DFT results

Compound  Symmetry  Theory  Magnetic moment [μB/atom]
CaGdTiNbO7  Imma  r²SCAN  0.0
MoSi2  Pnma  r²SCAN  0.0